Computed values

Ni₂Al₃ [P3̄m1, no. 164], argon diffusing interstitially, in the (001) plane, along the fastest axis | PBEsol + harmonic transition-state theory on rescaled r2SCAN geometries and vibrations (remark: not checked against measurements; one saddle of the network is mostly a move of host atoms, with an assumed prefactor; most of the impurity would be trapped at vacancies, so a measured diffusivity would be lower; reaching this path from the most stable site may cost more) | log10 of the diffusivity in m²/s (100 °C): -20.0 | log10 of the diffusivity in m²/s (400 °C): -14.2 | log10 of the diffusivity in m²/s (800 °C): -11.5 | activation energy of diffusion (Arrhenius slope at 400 °C): 0.97 eV | log10 of the diffusion prefactor D0 in m²/s (400 °C): -6.9